First-principles data

Formula & Case & Method & Remark & Enthalpy at 298 K relative to the separated reactants [kJ/mol] \\
\hline
the reactant complex of the gas-phase oxidative addition RhCl(PF3) + CH3CH2I → Rh(C2H5)ClI(PF3) & triplet & r²SCAN-D4//ωB97X-D3(BJ) & not checked against measurements & -84.4 \\
intermediate of the gas-phase protolysis Si(CH3)3(N(CH3)2) + HI → SiI(CH3)3 + HN(CH3)2 & singlet, of the bonds that change in the reaction only the original Si-N and the new H-N are present & PW6B95-D3(BJ)//ωB97X-D3(BJ) & not checked against measurements & -65.4 \\
reactant complex of the gas-phase reaction Si(CH3)3(NHSi(CH3)3) + cyclo[OSiH2OSiH2] → Si(CH3)3(NHSiH2OSiH2OSi(CH3)3) & singlet; second reactant: a molecular model of a siloxane ring of two Si; surface modeled: silica & PW6B95-D3(BJ)//ωB97X-D3(BJ) & not checked against measurements & -26.7 \\
pre-reactive complex for gas-phase ligand exchange between MoI4 and Al(CH3)3 to form Mo(CH3)I3 and Al(CH3)2I & total spin 1 & ωB97M-V//ωB97X-D3(BJ) & not checked against measurements & -22.0 \\
intermediate species in the vapor-phase ligand exchange of AlCl3 with BH3 producing AlHCl2 and BH2Cl & S = 0, new bonds formed and old bonds not yet broken & PW6B95-D3(BJ)//ωB97X-D3(BJ) & not checked against measurements & -87.5 \\
an intermediate of the gas-phase ligand exchange TiCpCl3 + BH3 → TiHCpCl2 + BH2Cl & singlet, with both the old and the new bonds & r²SCAN-D4//ωB97X-D3(BJ) & not checked against measurements & -59.3 \\
reactant complex of the gas-phase protolysis Cu(acac)2 + CH3OH → Cu(CH3O)(acac) + Hacac & doublet; Hacac: acetylacetone (enol), acac: acetylacetonate & ωB97M-V//ωB97X-D3(BJ) & not checked against measurements & -32.1 \\
reactant complex of the gas-phase reaction Hf(CH3O)3Cp + Si(OH)2(OSiH3)2 → Hf(OSi(OH)(OSiH3)2)(CH3O)3 + CpH & singlet; second reactant: a molecular model of a geminal silanol; surface modeled: silica & ωB97M-V//ωB97X-D3(BJ) & not checked against measurements & -68.3 \\
reactant complex of the gas-phase ligand exchange SiH3N(CH3)2 + AlI3 → SiH3I + Al(N(CH3)2)I2 & spin-zero state & r²SCAN-D4//ωB97X-D3(BJ) & not checked against measurements & -132.8 \\
the product complex of the gas-phase ligand exchange MoO2Cl2 + AlH(CH3)2 → MoH(O)2Cl + Al(CH3)2Cl & singlet & r²SCAN-D4//ωB97X-D3(BJ) & not checked against measurements & -149.8 \\
product complex of the gas-phase ligand exchange Co(acac)2 + AlH3 → CoH(acac) + AlH2(acac) & quartet; acac: acetylacetonate & ωB97M-V//ωB97X-D3(BJ) & not checked against measurements & -155.6 \\
the reactant complex of the gas-phase abstraction MoH2Cp2 + Cl → MoHCp2 + HCl & doublet & PBE0-D3(BJ)//ωB97X-D3(BJ) & not checked against measurements & -157.3 \\
product complex of the gas-phase reaction Hf(CH3O)(MeCp)2(CH3) + HOSiH2OSiH2OH → Hf(OSiH2OSiH2OH)(CH3O)(MeCp)(CH3) + MeCpH & singlet; second reactant: a molecular model of a pair of neighbouring silanols; surface modeled: silica; MeCpH: 1-methylcyclopentadiene & r²SCAN-D4//ωB97X-D3(BJ) & not checked against measurements & -80.6 \\
reactant complex of the gas-phase oxidative addition Ru(cymene) + SiH2Cl2 → Ru(SiH2Cl)(cymene)Cl & triplet; cymene: p-cymene & ωB97M-V//ωB97X-D3(BJ) (ωB97X-V for some structures) & not checked against measurements & -20.3 \\
product complex for the gas-phase protonolysis reaction SiCl(CH3)3 + N2H4 → Si(CH3)3(NHNH2) + HCl & spin-zero state & PBE0-D3(BJ)//ωB97X-D3(BJ) & not checked against measurements & 10.6 \\
reaction intermediate of Pt(CH3)2(CO)2(g) + SiH4(g) → Pt(SiH3)(CH3)(CO)2(g) + CH4(g) & 2S+1 = 1, sole reacting bonds present: Pt–C (reactant side), Pt–Si (product side) & r²SCAN-D4//ωB97X-D3(BJ) & not checked against measurements & 27.0 \\
precursor complex for the gas-phase SiH4 + GeH2 → GeH3SiH3 insertion & spin-zero state & PBE0-D3(BJ)//ωB97X-D3(BJ) & not checked against measurements & -46.5 \\
product complex of the gas-phase ligand exchange Rh(acac)(cod) + AlH3 → RhH(cod) + AlH2(acac) & singlet; acac: acetylacetonate, cod: 1,5-cyclooctadiene & ωB97M-V//ωB97X-D3(BJ) & not checked against measurements & -271.1 \\
product adduct in the gas-phase ligand-exchange reaction of Rh(CH2CHCH2)3 with SiH2Cl2 to give Rh(CH2CHCH2)2Cl and SiH2ClCH2CHCH2 & spin-zero state & ωB97M-V//ωB97X-D3(BJ) & not checked against measurements & -24.0 \\
the reactant complex of the gas-phase abstraction WCl6 + SiCl3 → WCl5 + SiCl4 & doublet & PW6B95-D3(BJ)//ωB97X-D3(BJ) & not checked against measurements; strong spin-orbit coupling is left out & -15.2 \\
reactant complex of the gas-phase reaction Hf(CH3O)3Cp + SiH(NH2)3 → HfH(CH3O)3 + Si(NH2)3(cyclo[CHCHCHCHCH]) & singlet; second reactant: a molecular model of a hydride on nitride; surface modeled: silicon nitride & ωB97M-V//ωB97X-D3(BJ) & not checked against measurements & -43.8 \\
reactant complex of the gas-phase oxidative addition MoCp(CO)(NO) + HI → MoHCpI(CO)(NO) & spin-zero state & r²SCAN-D4//ωB97X-D3(BJ) (ωB97X-V for some structures) & not checked against measurements & -98.9 \\
product complex of the gas-phase ligand exchange Ir(acac)(cod) + AlH3 → IrH(cod) + AlH2(acac) & singlet; acac: acetylacetonate, cod: 1,5-cyclooctadiene & PW6B95-D3(BJ)//ωB97X-D3(BJ) & not checked against measurements & -296.0 \\
product complex of the gas-phase reaction Ru(EtCp)(dmpd) + Si(NH2)4 → Ru(NHSi(NH2)3)(EtCp) + Hdmpd & singlet; second reactant: a molecular model of an amino group; surface modeled: silicon nitride; Hdmpd: 2,4-dimethyl-1,3-pentadiene, dmpd: 2,4-dimethylpentadienyl & r²SCAN-D4//ωB97X-D3(BJ) & not checked against measurements & 54.3 \\